Calculated properties

## low-density a-InGaZnO4 (ρ = 4.75 g/cm³), Ga atom (neighbours O at 1.83, 1.84, 1.89 and 1.92 Å; nearest metal In at 3.09 Å; 4.25 Å from the defect) at an O vacancy with one H 4.1 Å away (charge 0; as H on metal; the missing O was bonded to 1 In and 2 Ga; the metals nearest to the vacant site are In at 1.7 Å, Ga at 2.3 Å, Zn at 2.3 Å, Zn at 3.8 Å and Ga at 3.8 Å)
LAK on r²SCAN geometries results
remark: not checked against measurements; a learned potential made the glass; the isotropic part lacks core polarization; this form is never the stable one in HSE06
isotropic hyperfine coupling a_iso of gallium-69: 45.1 MHz
⁶⁹Ga hyperfine tensor principal component with the smallest absolute value: 42.1 MHz
gallium-69 principal hyperfine parameter A of intermediate magnitude: 42.4 MHz
largest-magnitude principal value of the ⁶⁹Ga hyperfine tensor: 50.8 MHz

## amorphous Ga2O3, Ga atom (neighbours O at 1.86, 1.96, 1.97, 1.97 and 2.01 Å; nearest metal Ga at 3.04 Å; 4.2 Å from the defect) at an O vacancy holding one H (charge 0; as H on metal; the missing O was bonded to 4 Ga; nearest metals Ga at 1.7 Å, Ga at 2.2 Å, Ga at 2.2 Å, Ga at 2.3 Å and Ga at 3.4 Å)
DFT (r2SCAN) results
remark: not checked against measurements; a learned potential made the glass; this method's Ga and In couplings were 30 to 70% too small in two measured radicals; the isotropic part lacks core polarization; this form is never the stable one in HSE06
isotropic hyperfine coupling a_iso of gallium-69: 99.0 MHz
⁶⁹Ga hyperfine tensor principal component with the smallest absolute value: 96.0 MHz
gallium-69 principal hyperfine parameter A of intermediate magnitude: 96.0 MHz
largest-magnitude principal value of the ⁶⁹Ga hyperfine tensor: 104 MHz

## amorphous In-Ga-Zn-O (In:Ga:Zn = 1:4:1), Ga atom (neighbours O at 1.83, 1.85, 1.89 and 1.94 Å; nearest metal Ga at 3.13 Å; 4.45 Å from the defect) at an O vacancy (charge +1; the missing O was bonded to 2 Ga and 1 Zn; nearest metals Ga at 1.7 Å, Ga at 2.5 Å, Zn at 2.6 Å, Ga at 2.9 Å and Ga at 3.5 Å)
LAK on r²SCAN geometries results
remark: not checked against measurements; a learned potential made the glass; it may ionize in a larger cell; the isotropic part lacks core polarization; this form is never the stable one in HSE06
isotropic hyperfine coupling a_iso of gallium-69: 168 MHz
⁶⁹Ga hyperfine tensor principal component with the smallest absolute value: 164 MHz
gallium-69 principal hyperfine parameter A of intermediate magnitude: 164 MHz
largest-magnitude principal value of the ⁶⁹Ga hyperfine tensor: 177 MHz

## amorphous In-Ga-Zn oxide (In:Ga:Zn = 3:1:1), Ga atom (neighbours O at 1.87, 1.91 and 1.96 Å; nearest metal Ga at 2.89 Å; 1.64 Å from the defect) with the most spin in its sphere at an O vacancy with one H 2.4 Å away (charge 0; as H on metal; the missing O was bonded to 3 In and 1 Ga; the metals nearest to the vacant site are Ga at 1.6 Å, In at 2.3 Å, In at 2.5 Å, In at 3.6 Å and Ga at 3.8 Å)
HSE06 on r²SCAN geometries results
remark: not checked against measurements; a learned potential made the glass; it may ionize in a larger cell; this method's Ga and In couplings were 30 to 70% too small in two measured radicals; the isotropic part lacks core polarization; this form is never the stable one in HSE06
isotropic hyperfine coupling a_iso of gallium-69: 3646 MHz
⁶⁹Ga hyperfine tensor principal component with the smallest absolute value: 3589 MHz
gallium-69 principal hyperfine parameter A of intermediate magnitude: 3590 MHz
largest-magnitude principal value of the ⁶⁹Ga hyperfine tensor: 3760 MHz

## amorphous gallium zinc oxide with an atomic Ga:Zn ratio of 5:1, Ga atom (neighbours O at 1.79, 1.84, 1.86 and 1.90 Å; nearest metal Ga at 3.00 Å; 4.54 Å from the defect) at an O vacancy holding one H (charge 0; as H on metal; the missing O was bonded to 2 Ga and 1 Zn; nearest metals Ga at 1.6 Å, Ga at 1.9 Å, Zn at 2.3 Å, Ga at 3.0 Å and Ga at 3.3 Å)
HSE06 on r²SCAN geometries results
remark: not checked against measurements; a learned potential made the glass; this method's Ga and In couplings were 30 to 70% too small in two measured radicals; the isotropic part lacks core polarization; this form is never the stable one in HSE06
isotropic hyperfine coupling a_iso of gallium-69: 71.3 MHz
⁶⁹Ga hyperfine tensor principal component with the smallest absolute value: 68.4 MHz
gallium-69 principal hyperfine parameter A of intermediate magnitude: 68.6 MHz
largest-magnitude principal value of the ⁶⁹Ga hyperfine tensor: 76.9 MHz

## amorphous gallium zinc oxide with an atomic Ga:Zn ratio of 2:1, Ga atom (neighbours O at 1.86, 1.94, 1.98 and 2.03 Å; H at 1.86 Å; nearest metal Zn at 2.88 Å; 1.86 Å from the defect) with the most spin in its sphere at an O vacancy holding two H (charge +1; as H2; the missing O was bonded to 2 Ga and 2 Zn; nearest metals Ga at 2.2 Å, Ga at 2.3 Å, Zn at 2.3 Å, Zn at 2.4 Å and Zn at 3.4 Å)
HSE06 on r²SCAN geometries results
remark: not checked against measurements; a learned potential made the glass; this method's Ga and In couplings were 30 to 70% too small in two measured radicals; the isotropic part lacks core polarization; this form is never the stable one in HSE06
isotropic hyperfine coupling a_iso of gallium-69: 1257 MHz
⁶⁹Ga hyperfine tensor principal component with the smallest absolute value: 1209 MHz
gallium-69 principal hyperfine parameter A of intermediate magnitude: 1214 MHz
largest-magnitude principal value of the ⁶⁹Ga hyperfine tensor: 1348 MHz

## amorphous In-Ga-Zn oxide (In:Ga:Zn = 1:3:6), Ga atom (neighbours O at 1.86, 1.87 and 1.91 Å; nearest metal Zn at 3.03 Å; 2.13 Å from the defect) with the most spin in its sphere at an O vacancy holding one H (charge 0; as H on metal; the missing O was bonded to 1 In, 1 Ga and 1 Zn; nearest metals Ga at 2.1 Å, Zn at 2.2 Å, In at 2.2 Å, Zn at 3.3 Å and Zn at 3.5 Å)
LAK on r²SCAN geometries results
remark: not checked against measurements; a learned potential made the glass; it may ionize in a larger cell; the isotropic part lacks core polarization; this form is never the stable one in HSE06
isotropic hyperfine coupling a_iso of gallium-69: 3956 MHz
⁶⁹Ga hyperfine tensor principal component with the smallest absolute value: 3872 MHz
gallium-69 principal hyperfine parameter A of intermediate magnitude: 3873 MHz
largest-magnitude principal value of the ⁶⁹Ga hyperfine tensor: 4122 MHz

## amorphous In-Ga-Zn-O (In:Ga:Zn = 2:3:1), Ga atom (neighbours O at 1.80, 1.89 and 1.89 Å; nearest metal In at 2.85 Å; 2.37 Å from the defect) with the most spin in its sphere at an O vacancy holding one H (charge 0; as H on metal; the missing O was bonded to 2 In, 1 Ga and 1 Zn; nearest metals In at 2.0 Å, Zn at 2.2 Å, Ga at 2.4 Å, In at 2.9 Å and Ga at 3.5 Å)
DFT (r2SCAN) results
remark: not checked against measurements; a learned potential made the glass; it may ionize in a larger cell; this method's Ga and In couplings were 30 to 70% too small in two measured radicals; the isotropic part lacks core polarization; this form is never the stable one in HSE06
isotropic hyperfine coupling a_iso of gallium-69: 1565 MHz
⁶⁹Ga hyperfine tensor principal component with the smallest absolute value: 1494 MHz
gallium-69 principal hyperfine parameter A of intermediate magnitude: 1498 MHz
largest-magnitude principal value of the ⁶⁹Ga hyperfine tensor: 1703 MHz

## amorphous gallium zinc oxide with an atomic Ga:Zn ratio of 1:1, Ga atom (neighbours O at 1.82, 1.84 and 1.87 Å; nearest metal Ga at 2.54 Å; 1.95 Å from the defect) with the most spin in its sphere at an O vacancy holding one H (charge 0; as H on metal; the missing O was bonded to 3 Ga; nearest metals Ga at 1.6 Å, Ga at 2.0 Å, Ga at 2.1 Å, Zn at 3.2 Å and Zn at 3.3 Å)
LAK on r²SCAN geometries results
remark: not checked against measurements; a learned potential made the glass; it may ionize in a larger cell; the isotropic part lacks core polarization; this form is never the stable one in HSE06
isotropic hyperfine coupling a_iso of gallium-69: 1720 MHz
⁶⁹Ga hyperfine tensor principal component with the smallest absolute value: 1648 MHz
gallium-69 principal hyperfine parameter A of intermediate magnitude: 1649 MHz
largest-magnitude principal value of the ⁶⁹Ga hyperfine tensor: 1863 MHz

## amorphous gallium zinc oxide with an atomic Ga:Zn ratio of 1:2, Ga atom (neighbours O at 1.83, 1.89, 1.91, 1.92 and 2.11 Å; nearest metal Ga at 2.71 Å; 4.63 Å from the defect) at an O vacancy (charge +1; the missing O was bonded to 2 Ga and 1 Zn; nearest metals Zn at 1.4 Å, Ga at 2.1 Å, Ga at 2.5 Å, Ga at 2.7 Å and Ga at 3.3 Å)
DFT (r2SCAN) results
remark: not checked against measurements; a learned potential made the glass; this method's Ga and In couplings were 30 to 70% too small in two measured radicals; the isotropic part lacks core polarization; this form is never the stable one in HSE06
isotropic hyperfine coupling a_iso of gallium-69: 39.8 MHz
⁶⁹Ga hyperfine tensor principal component with the smallest absolute value: 38.9 MHz
gallium-69 principal hyperfine parameter A of intermediate magnitude: 39.5 MHz
largest-magnitude principal value of the ⁶⁹Ga hyperfine tensor: 41.1 MHz

## amorphous In-Ga-Zn-O (In:Ga:Zn = 1:1:2), Ga atom (neighbours O at 1.81, 1.83 and 1.83 Å; nearest metal Zn at 2.91 Å; 1.77 Å from the defect) with the most spin in its sphere at an O vacancy with one H 4.0 Å away (charge 0; as H on metal; the missing O was bonded to 2 In and 2 Zn; the metals nearest to the vacant site are Ga at 1.8 Å, In at 2.0 Å, Zn at 2.1 Å, Zn at 2.8 Å and Zn at 3.3 Å)
LAK on r²SCAN geometries results
remark: not checked against measurements; a learned potential made the glass; the isotropic part lacks core polarization; this form is never the stable one in HSE06
isotropic hyperfine coupling a_iso of gallium-69: 813 MHz
⁶⁹Ga hyperfine tensor principal component with the smallest absolute value: 754 MHz
gallium-69 principal hyperfine parameter A of intermediate magnitude: 756 MHz
largest-magnitude principal value of the ⁶⁹Ga hyperfine tensor: 927 MHz

## amorphous In-Ga oxide (In:Ga = 1:2), Ga atom (neighbours O at 1.80, 1.80 and 1.85 Å; nearest metal Ga at 3.18 Å; 1.88 Å from the defect) at an O vacancy with one H 3.7 Å away (charge 0; as H on metal; the missing O was bonded to 3 Ga; the metals nearest to the vacant site are Ga at 1.8 Å, Ga at 1.9 Å, In at 2.7 Å, Ga at 2.9 Å and Ga at 3.8 Å)
LAK on r²SCAN geometries results
remark: not checked against measurements; a learned potential made the glass; the isotropic part lacks core polarization; this form is never the stable one in HSE06
isotropic hyperfine coupling a_iso of gallium-69: 250 MHz
⁶⁹Ga hyperfine tensor principal component with the smallest absolute value: 230 MHz
gallium-69 principal hyperfine parameter A of intermediate magnitude: 232 MHz
largest-magnitude principal value of the ⁶⁹Ga hyperfine tensor: 288 MHz